- the reaction cyclo[C(CHCH)CHCHCHCH]* + O* → cyclo[C(CHC)CHCHCHCH]* + OH* on Rh(111): optB88-vdW//rev-vdW-DF2 (remark: the same calculation in rev-vdW-DF2 missed its lab check) reaction barrier referenced to the separately adsorbed reactants 1.37 eV